InGa4As4Sb (Imm2)
functional: PET-OMAD-S (machine-learned potential)
remark: without LO-TO splitting
highest optical phonon frequency at Γ: 253 cm^-1

VFePt2 (Pmmn)
functional: SevenNet-l3i5 (machine-learned potential)
remark: without LO-TO splitting
highest optical phonon frequency at Γ: 217 cm^-1

La6ZnGa5 (Immm)
functional: PET-MAD-S 1.6 (machine-learned potential)
remark: without LO-TO splitting
highest optical phonon frequency at Γ: 129 cm^-1

CuGe2P3 (Cc)
functional: PET-OMAD-S (machine-learned potential)
remark: without LO-TO splitting
highest optical phonon frequency at Γ: 383 cm^-1

Sr2CaIn2As4 (C2/m)
functional: MACE-MPA-0 (machine-learned potential)
remark: without LO-TO splitting
highest optical phonon frequency at Γ: 201 cm^-1

VFe4Pt5 (P4/mmm)
functional: PBEsol
remark: without LO-TO splitting
highest optical phonon frequency at Γ: 292 cm^-1

SrAg2Zn (R-3m)
functional: PET-OMat-S (machine-learned potential)
remark: without LO-TO splitting
highest optical phonon frequency at Γ: 152 cm^-1

Ir8Co (I4/mmm)
functional: PBEsol
remark: without LO-TO splitting
highest optical phonon frequency at Γ: 207 cm^-1

MgCd4O5 (I4/m)
functional: PBEsol
remark: without LO-TO splitting
highest optical phonon frequency at Γ: 421 cm^-1

Zr3Au2Zn4 (C2/m)
functional: PBEsol
remark: without LO-TO splitting
highest optical phonon frequency at Γ: 215 cm^-1

IrSnS4 (C2/m)
functional: rVV10
remark: without LO-TO splitting
highest optical phonon frequency at Γ: 329 cm^-1

CaPd4Bi2 (P42/mnm)
functional: MACE-MPA-0 (machine-learned potential)
remark: without LO-TO splitting
highest optical phonon frequency at Γ: 160 cm^-1

MnAu3 (I4/mmm)
functional: r2SCAN
remark: without LO-TO splitting
highest optical phonon frequency at Γ: 161 cm^-1

Ra2LuMoO6 (Fm-3m)
functional: PET-MAD-S 1.6 (machine-learned potential)
remark: without LO-TO splitting
highest optical phonon frequency at Γ: 656 cm^-1

Mg3ZrCu4 (R-3m)
functional: EAM (force field)
remark: without LO-TO splitting
highest optical phonon frequency at Γ: 294 cm^-1

Mg2CdZnSe4 (I-42m)
functional: MACE-MPA-0 (machine-learned potential)
remark: without LO-TO splitting
highest optical phonon frequency at Γ: 261 cm^-1